With r²SCAN, we obtain for tetragonal DyCo2Ge2 (0 0 1) [I4/mmm, no. 139] a r²SCAN ΔE_ads(H) of -0.304 eV, a DFT-r2SCAN CO adsorption energy of -1.56 eV and an E_ads(H) − E_ads(CO) (r²SCAN) of 1.26 eV. Calculations on orthorhombic HoNiSi2 (1 1 0) [Cmcm, no. 63] (nonmagnetic calculation) with r²SCAN yield a γ_surf of 1.59 J/m2.